DFT results

Crystal, Symmetry, Theory, Result
Ca₂LaCu₂Ge₂, R3̄m, r2SCAN+rVV10, mean Bader effective charge QB of Ca 1.05 e; mean Bader effective charge QB of La 1.53 e; mean Bader effective charge QB of Cu -0.54 e; mean Bader effective charge QB of Ge -1.27 e
L12 Fe₃Ga, -, DFT (r2SCAN), density of states at the Fermi level 0.39 per eV per atom
TiTa₅Fe₆, Immm, DFT (r2SCAN), 3d-projected electron count per Ti site in the occupied bands 2.9; band center ε_3d − EF of occupied Ti states -2.14 eV; 5d-projected electron count per Ta site in the occupied bands 4.0; band center ε_5d − EF of occupied Ta states -2.82 eV; 3d-projected electron count per Fe site in the occupied bands 6.9; band center ε_3d − EF of occupied Fe states -2.14 eV
PdGaSn, F-43m, DFT (r2SCAN), atomic volume 19.9 Å3/atom